α-MgSO4, (110) surface plane, top layer O, then S and 2 O by DFT-r2SCAN -> Δz of surface O (positive away from the slab center) -0.02 Å
Er1 Na1 Se2 in R-3m, (10-14) surface plane, top layer Se, then NaEr, from the bulk band edges by DFT-HSE06 (remark: 4f levels left out) -> ionization energy 5.50 eV
shandite Rh3Sn2S2, S_i migration, path: the easiest by r²SCAN on a learned potential's paths -> diffusion barrier 0.70 eV
Mn3 Ni2 O8 in C2/m, (110) surface plane, top layer O, then O and Ni, from the bulk band edges by r²SCAN+U -> ionization energy 6.85 eV
4H-SiC in P63mc, N on C's site next to P on C's site by DFT-HSE06 -> binding energy (N_C^{•} + P_C^{•} -> (N_C-P_C)^{••}, > 0 is attractive) -0.44 eV, binding energy (N_C^{•} + P_C^{•} + e⁻ -> (N_C-P_C)^{•}, > 0 is attractive) 0.04 eV, binding energy (N_C^{•} + P_C^{•} + 2 e⁻ -> (N_C-P_C)^{×}, > 0 is attractive) 0.50 eV
Ni3Si0.25Fe0.75 in Pm-3m, random substitutional alloy by DFT-r2SCAN -> average magnitude of the local Ni spin moment (atomic spheres) 0.70 μ_B, average magnitude of the local Fe spin moment (atomic spheres) 3.21 μ_B
wurtzite GaN, Ca_Ga–Ga_i center by DFT-HSE06 (remark: shallow levels aren't counted) -> maximum stable defect charge q 2 e, lowest stable net charge 0 e
cubic Na2S, Ce_Na defect by r²SCAN with HSE06 band edges (remark: further charges may be stable) -> number of unpaired electrons (q = +2) 1, number of unpaired electrons (q = +1) 2
VAu4 in I4/m, neutral Au vacancy, Au-rich by DFT-r2SCAN -> unrelaxed defect formation energy 1.04 eV, change in net magnetic moment 0.1 μ_B
Mg2Sn2As3P in C2, (100) surface, ending in half a plane of As over MgSn by r²SCAN+rVV10 -> Δz of surface As (positive away from the slab center) 0.09 Å
Ag1 Ca1 Sb1 in Pnma, (210) surface plane, top layer Sb, then Ca, from the bulk band edges by DFT-r2SCAN -> ionization energy 3.66 eV
As3 Eu1 Ni5 in Cmcm, (010) surface plane, top layer 2 Ni, then Eu by DFT-r2SCAN -> γ_surf 1.26 J/m²
spinel Y2CdS4 in Fd-3m, (100) surface, ending in half a plane of Cd over Y2S4, from the bulk band edges by DFT-HSE06 -> conduction band minimum below the vacuum level 4.07 eV
Cd1 P2 in I4122, N_P defect, in the growth that favours it most by r²SCAN with HSE06 band edges -> defect formation energy ΔHD,q (q = +2, EF = EV) 2.57 eV, defect formation energy ΔHD,q (q = +1, EF = EV) 2.10 eV, defect formation energy ΔHD,q (q = 0, EF = EV) 1.85 eV, defect formation energy ΔHD,q (q = -1, EF = EV) 3.86 eV, defect formation energy ΔHD,q (q = -2, EF = EV) 5.57 eV
Ba3 Ca1 O9 Ru2 in P-3m1, (01-11) surface plane, top layer O, then Ba3O, from the bulk band edges by DFT-HSE06 -> ionization energy 4.49 eV
Ag4 Ge2 Hg1 S7 in Cc, Co_Ge defect, site 4a at 0.35 0.33 0.78, in the growth that favours it most by r²SCAN with HSE06 band edges -> formation energy (EF = Eg/2) 1.03 eV
As2 Ge1 O4 in P21/c, F_O defect, site 4e at 0.17 0.7 0.52, in the growth that favours it most by r²SCAN with HSE06 band edges (remark: further charges may be stable) -> formation energy (EF = Eg/2) 1.17 eV
Ag2 Hg1 Sn1 Te4 in I-42m, (110) surface plane, top layer HgSnTe2, then Ag2Te2 by r²SCAN+rVV10 -> E_vac − EF 5.21 eV
ZnO2 in Pa-3, (210) surface, ending in half a plane of O over half a plane of Zn, half a plane of O, half a plane of O, half a plane of Zn, half a plane of O and O by DFT-r2SCAN -> average surface energy 1.15 J/m², offset of occupied surface levels above the VB edge 0.14 eV, onset of empty surface states below the bulk CB edge 0.23 eV, azimuthally averaged mean surface stress (tensile > 0) 1.7 N/m
As1 P3 Sn2 Zn2 in C2, O_P defect, site 2b at 0 0.78 0.5 by r²SCAN with HSE06 band edges (remark: further charges may be stable) -> ZPL position for electron capture by a center of charge 0 0.70 eV, relaxation energy E_rel (electron capture, initial charge 0) 0.46 eV, mean phonon energy ħω for electron capture at q = 0 18 meV, lower bound on the electron–phonon coupling strength (Huang–Rhys S) for electron capture at defect charge 0 24.8, classical activation energy for non-radiative electron capture by a centre of charge 0 0.03 eV
β-Ga2O3 in C2/m, Mg on Ga's site next to Zn on Ga's site by PBE0 (remark: the host may rearrange around Mg_Ga–Zn_Ga(+1)) -> binding energy (Mg_Ga^{×} + Zn_Ga^{•} -> (Mg_Ga-Zn_Ga)^{•}, > 0 is attractive) 0.41 eV
Hg1 Se4 Zn3 in Pmn21, Va_Zn^{×} defect, site 2a at 0 0.83 0.49, Zn-rich by r²SCAN+rVV10 -> unrelaxed defect formation energy 3.70 eV
CrVS4 in C2 by r²SCAN+rVV10 -> monolayer electron affinity χ 5.74 eV, net magnetisation M of the isolated layer 3 μB per formula unit, monolayer thickness between outermost atomic centers 2.86 Å, single-layer strain on separation from the parent crystal 0.0 %, d_interlayer (bulk) 5.85 Å, shortest interlayer contact 3.55 Å
Ge1 S1 Se1 in P21/c, Se_S defect by r²SCAN+rVV10 with HSE06 band edges -> E(+1/0) - E_VBM 0.16 eV, E_CBM - E(+1/0) 2.45 eV